Computed values

We ran r2SCAN+rVV10 on the SrGa2As2(110) surface (P2/m, No. 10) and found that its surface formation energy is 0.78 J/m2.
We ran r2SCAN+rVV10 on the columbite CdNb2O6(211) surface and found that its surface formation energy is 1.20 J/m2.
When the Sr4(CN2)N2(001) surface (Pnma, No. 62) is calculated with r²SCAN, the surface formation energy is 0.56 J/m2.
We ran r2SCAN+rVV10 on the (01-18) surface of SrSn3Se4 (R-3m) and found that its surface formation energy is 0.24 J/m2.
When the (100) surface of ScPtAl (Pnma) is calculated with r²SCAN, the surface formation energy is 1.60 J/m2.
We ran r²SCAN on the LaMgSi2(110) surface (I4_1/amd, No. 141) and found that its surface formation energy is 1.06 J/m2.
When the (010) surface of Mn4Fe3Al2 (P-1) is calculated with r²SCAN, the surface formation energy is 1.86 J/m2.
When the Al2SiS(110) surface (I-42d, No. 122) is calculated with r²SCAN, the surface formation energy is 0.83 J/m2.
When the (010) surface of Y2Te3 (Fddd) is calculated with r²SCAN, the surface formation energy is 0.39 J/m2.
When the Ca8Mg8(AsO4)7(SeO4)F8(201) surface (C2, No. 5) is calculated with r²SCAN (remark: perhaps lowered by a distortion), the surface formation energy is 0.73 J/m2.
When the Ba2AgTe4(113) surface (P-4m2, No. 115) is calculated with r²SCAN, the surface formation energy is 0.34 J/m2.
We ran GGA-PBEsol on the (130) surface of Ta11RuSi24 (C2) and found that its surface formation energy is 2.42 J/m2.
When the YAu3(NO2)4(NO3)16(10-2) surface (P-1, No. 2) is calculated with r2SCAN+rVV10, the surface formation energy is 0.18 J/m2.
When the Sr16Co7InNb8O48(110) surface (Fm-3m, No. 225) (non-spin-polarized) is calculated with r2SCAN+U, the surface formation energy is 1.72 J/m2.
When the RuIrO4(130) surface (Cmmm, No. 65) is calculated with r²SCAN, the surface formation energy is 1.96 J/m2.
When the Na3Ca2BiO6(010) surface (Fddd, No. 70) is calculated with r²SCAN, the surface formation energy is 0.76 J/m2.